DFT results

Formula  Symmetry  Case  Method  Result
rhombohedral Pt-Cu-In compound Pt2CuIn4  R-3m, #166  (11-20) slab, film 8.6 angstroms in thickness  r2SCAN  density of states within about 0.2 eV of the Fermi level 0.417 states/eV per atom
monoclinic Co-Ni-Sn compound CoNi2Sn4  C2/m, #12  -  PBEsol  bulk modulus 119 GPa
tetragonal Ti-Rh-Cu compound Ti6RhCu  I4/mmm, #139  -  r2SCAN  density of states within about 0.2 eV of the Fermi level 0.917 states/eV per atom
SrBiBS4  C2/m  (001) surface, 14.6 Å film  PBEsol  electron affinity 4.05 eV